Calculated properties

CsBeCrS3 (space group Cmcm) by r2SCAN with spin–orbit coupling => Cr orbital magnetic moment (spin quantization axis along a) -0.019 Bohr magnetons, μ_orb of Cr (spins ∥ b) -0.018 Bohr magnetons
FeRhSi (space group P4/nmm) by r2SCAN with spin–orbit coupling => orbital contribution to the Fe magnetic moment with spins oriented along the c axis 0.046 Bohr magnetons, orbital contribution to the Rh magnetic moment with spins oriented along the c axis 0.011 Bohr magnetons, Fe orbital magnetic moment (spin quantization axis along a) 0.042 Bohr magnetons, Rh orbital magnetic moment (spin quantization axis along a) 0.014 Bohr magnetons